compound; case; theory; remark; Hf 4f7/2 core-electron binding energy (CEBE) from the adsorbate-free substrate's vacuum level on a scale anchored to one measured line [eV]
clean m-HfO2(-111); "surface Hf atom (bonded to 6 O, and to O of the adsorbate; 1.3 Å below the adsorbate-free surface's top heavy atom) beside the adsorbed product of the step MoO2Cl2 → MoO2Cl* + Cl*, at a coverage of 0.76/nm²"; PBEsol ΔSCF on r2SCAN+rVV10 geometries; "its lab check passed, but had no case like this; its calibration, in a metal, may not carry over; the product may have lower forms; less sure for a transition metal in a compound"; 21.45
OH-terminated α-cristobalite SiO2(101) bearing 4.9 single Si–OH groups per square nanometer; "Hf atom (in C6H21HfN3O4Ta; bonded to 3 N and O) of the adsorbed product of the step Ta-O-H* + Hf(NMe2)4 → Ta-O-Hf(NMe2)3* + HNMe2 (earlier: TaCl5 binds at O-H and loses Cl as HCl, then H2O replaces the grafted group's Cl with OH, releasing HCl (four times)), at a coverage of 0.61/nm²"; PBEsol ΔSCF on r2SCAN+rVV10 geometries; "its lab check passed, but had no case like this; its calibration, in a metal, may not carry over; the product may have lower forms; less sure for a transition metal in a compound"; 20.31